Simulation summary

| formula | space group | system | method | remark | result |
|---|---|---|---|---|---|
| monoclinic ZrO2 | P21/c, no. 14 | Fe dopant on a Zr site (Fe(Zr)), charge -1, 5 unpaired electrons | hybrid DFT (HSE06) | - | Fe–O distance (7th nearest O atom) 2.54 Å; Fe–O stretching force constant for the 7th nearest O atom -2.5 eV/Å² |
| amorphous HfO2 with 6.7 OH per nm² | - | surface O atom (bonded to H and Hf, and to Ta of the adsorbate; donating an H bond to O; level with the adsorbate-free surface's top heavy atom) beside the adsorbed product of the step O-H* + Ta(NMe2)5 → O-Ta(NMe2)4* + HNMe2, coverage 0.84 per nm² | r²SCAN on r²SCAN+rVV10 geometries | one small patch, and a learned potential made the glass; the product may have lower forms | atoms-in-molecules (AIM) charge on O in the ground state -1.32 e; final-state Bader charge of O, including the core-hole charge -1.03 e |
| cubic BAs | F-43m | Zr on B's site next to a vacancy of B, in the lowest form on its migration path | hybrid DFT (HSE06) | a rival form or path lies close; not checked against measurements | lowest eigenvalue of the elastic dipole tensor in charge state -2, with the Fermi level at the VBM (positive for lattice expansion) -2.0 eV; intermediate principal value of the elastic dipole tensor (positive = expansive) for charge state -2, Fermi level at the VBM 23.4 eV; elastic dipole tensor, max. principal value (q = -2, EF at VBM, > 0 for expansion) 24.2 eV |
| abstraction reaction Ga(CH3)3 + Br → Ga(CH2)(CH3)2 + HBr in the gas phase | - | - | CCSD(T)//ωB97X-D3(BJ) | the same calculation in ωB97M-V missed its lab check on activation energies; the saddle lies below the separated products; its basis overbinds saddles with such heavy atoms, so the barrier is probably too low | 298 K activation enthalpy for the doublet channel measured from the separated-reactant asymptote 31.4 kJ mol⁻¹ |